{"formula": "O vacancy with 2 added H near the a-SiO2/a-InGaZnO4 interface (model 2)", "case": "within non-crystalline SiO2, 1.7 Å from interface no. 1", "xc": "TASK", "remark": "one site in one model; the passivant doesn't stay bonded at the defect; includes a wider rearrangement of the stack; an unsure charge correction; its depth differs with its charge; the same calculation in HSE06 missed its lab check", "Fermi level above the amorphous InGaZnO4 VBM at which charge states +4 and 0 have equal formation energy [eV]": 1.51}
{"formula": "substitutional N on an O site near the amorphous Al2O3/amorphous InGaZnO4 interface", "case": "within non-crystalline InGaZnO4, 2.7 Å from interface no. 2", "xc": "DFT-HSE06", "remark": "one site in one model; the glass itself may hold the carrier; includes a wider rearrangement of the stack; this method missed its lab check", "Fermi level above the amorphous InGaZnO4 VBM at which charge states +2 and -1 have equal formation energy [eV]": 2.03}